HSE run on Ba₂Zn₂O₂SeTe in P3m1, (11-20) slab, film 6.3 angstroms in thickness finished: electron affinity χ = 1.85 eV
r²SCAN+SOC run on YScCSe in P6₃mc, neutral Yᵢ center, 32-atom supercell finished: electronic DOS in a window of about ±0.4 eV centered on the Fermi energy = 0.259 states/eV per atom
SevenNet-0 (machine-learned potential) run on gamma-Ti₃O₅ in C2/c, Se_O center (site 1 of 3), 1/20 substitution finished: substitutional energy = 5.11 eV
r²SCAN run on HfPt₃S₈ in C2/m, two-dimensional (2D) nanosheet, 2-layer finished: harmonic mean of the directional hole effective masses = 1.589 m_0
r²SCAN run on BaSnNb₂O₈ in P-1 finished: computed largest eigenvalue gap in the neighborhood of the Fermi level = 4.730 eV, computed energy separation between the highest filled and lowest empty states = 4.730 eV
r²SCAN+D3(BJ) run on NbSn₃S₈ in C2/m finished: unit cell dimension a = 13.35 angstrom, unit-cell edge length b = 3.582 angstrom, c = 12.84 angstrom, ρ = 4.345 g/cm^3, average nearest-neighbor distance = 2.521 angstrom, angle between the a and c axes of the conventional cell = 118.5 °
HSE run on D88 Zr₅Si₃, Bi_Zr center (8-fold site), 3.33% Bi substitution finished: electronic DOS in a window of about ±0.4 eV centered on the Fermi energy = 0.417 states/eV per atom
PBEsol+SOC run on thortveitite (Sc₂Si₂O₇) in C2/m, Mn_Si center, 1/6 substitution finished: net spin magnetization integrated over the cell = 2.998 μB, largest atomic spin magnetic moment = 2.497 μB, largest absolute orbital contribution to an atom's magnetic moment = 0.033 μB